Simulation summary

DFT (PBEsol) gives Bi<sub>2</sub>Ir<sub>2</sub>O<sub>7</sub> pyrochlore a modulus of rigidity (G) of 88 GPa and a tensile modulus of 231 GPa. r²SCAN+U gives V2SiO4 (space group Fd-3m) a modulus of rigidity (G) of 109 GPa and a tensile modulus of 278 GPa. r2SCAN meta-GGA gives NdCu9Sn4 (space group I4/mcm) a modulus of rigidity (G) of 52 GPa and a tensile modulus of 136 GPa. r2SCAN meta-GGA predicts that α-LiBi has a modulus of rigidity (G) of 11 GPa and a tensile modulus of 31 GPa. r2SCAN meta-GGA predicts that HfP<sub>2</sub>O<sub>7</sub> (space group #14) has a modulus of rigidity (G) of 38 GPa and a tensile modulus of 83 GPa. r2SCAN meta-GGA predicts that La<sub>4</sub>Ge<sub>7</sub> (space group #20) has a modulus of rigidity (G) of 35 GPa and a tensile modulus of 90 GPa. r2SCAN meta-GGA predicts that Rb<sub>2</sub>Zr<sub>3</sub>Te<sub>6</sub> (space group #12) has a modulus of rigidity (G) of 17 GPa and a tensile modulus of 43 GPa. r2SCAN meta-GGA predicts that TbNiZn (space group P-62m) has a modulus of rigidity (G) of 34 GPa and a tensile modulus of 90 GPa. r²SCAN+rVV10 predicts that Cu<sub>2</sub>BeGeSe<sub>4</sub> (space group #82) has a modulus of rigidity (G) of 37 GPa and a tensile modulus of 94 GPa. r2SCAN meta-GGA predicts that Sr2Sc2Ge2O (space group I4/mmm) has a modulus of rigidity (G) of 49 GPa and a tensile modulus of 115 GPa. r2SCAN meta-GGA gives Hf<sub>4</sub>C<sub>3</sub> (space group #166) a modulus of rigidity (G) of 95 GPa and a tensile modulus of 243 GPa. DFT (PBEsol) predicts that B1 CrC has a modulus of rigidity (G) of 145 GPa and a tensile modulus of 375 GPa. r²SCAN+rVV10 predicts that BaInBi (space group #62) has a modulus of rigidity (G) of 12 GPa and a tensile modulus of 32 GPa. r2SCAN meta-GGA predicts that YCu<sub>6</sub>O<sub>8</sub> (space group #225) has a modulus of rigidity (G) of 45 GPa and a tensile modulus of 123 GPa. r2SCAN meta-GGA gives full-Heusler LiPd<sub>2</sub>Ge a modulus of rigidity (G) of 35 GPa and a tensile modulus of 96 GPa. r²SCAN+rVV10 gives CuC<sub>6</sub>N<sub>5</sub>H<sub>4</sub> (space group #2) a modulus of rigidity (G) of 12 GPa and a tensile modulus of 30 GPa. r²SCAN+rVV10 gives YSb<sub>3</sub>Te<sub>6</sub> (space group #160) a modulus of rigidity (G) of 20 GPa and a tensile modulus of 50 GPa. r2SCAN meta-GGA gives ZrZn<sub>2</sub>Ge<sub>2</sub> (space group #63) a modulus of rigidity (G) of 52 GPa and a tensile modulus of 134 GPa. r2SCAN meta-GGA predicts that YMg<sub>5</sub>Pd<sub>6</sub> (space group #65) has a modulus of rigidity (G) of 24 GPa and a tensile modulus of 66 GPa. r²SCAN+rVV10 gives ilmenite-type CuVO<sub>3</sub> (space group #148) a modulus of rigidity (G) of 44 GPa and a tensile modulus of 122 GPa. r2SCAN meta-GGA predicts that RuNb<sub>8</sub>Mo<sub>3</sub>O<sub>32</sub> (space group #1) has a modulus of rigidity (G) of 54 GPa and a tensile modulus of 143 GPa. r2SCAN meta-GGA predicts that CaAu2 (space group Imma) has a modulus of rigidity (G) of 16 GPa and a tensile modulus of 45 GPa. r²SCAN+rVV10 predicts that BaSnAs<sub>2</sub> (space group #140) has a modulus of rigidity (G) of 29 GPa and a tensile modulus of 72 GPa. r²SCAN+rVV10 gives AgGa<sub>2</sub>AsSe<sub>2</sub> (space group #119) a modulus of rigidity (G) of 23 GPa and a tensile modulus of 62 GPa. r2SCAN meta-GGA gives AlCr2O6 (space group P321) a modulus of rigidity (G) of 139 GPa and a tensile modulus of 349 GPa. r²SCAN+rVV10 predicts that Zn<sub>7</sub>P<sub>10</sub> (space group #43) has a modulus of rigidity (G) of 49 GPa and a tensile modulus of 121 GPa. r²SCAN+rVV10 gives Mg<sub>2</sub>HgS<sub>3</sub> (space group #9) a modulus of rigidity (G) of 18 GPa and a tensile modulus of 49 GPa. r2SCAN meta-GGA predicts that TbFeSi (space group #129) has a modulus of rigidity (G) of 48 GPa and a tensile modulus of 123 GPa. r²SCAN+rVV10 gives NiAuIn<sub>2</sub> (space group #225) a modulus of rigidity (G) of 12 GPa and a tensile modulus of 36 GPa. r²SCAN+rVV10 predicts that InAsS<sub>4</sub> (space group #82) has a modulus of rigidity (G) of 12 GPa and a tensile modulus of 31 GPa. r²SCAN+rVV10 gives CdAlAsSe (space group #160) a modulus of rigidity (G) of 28 GPa and a tensile modulus of 73 GPa. r²SCAN+rVV10 predicts that orthorhombic GdScO<sub>3</sub> has a modulus of rigidity (G) of 90 GPa and a tensile modulus of 232 GPa.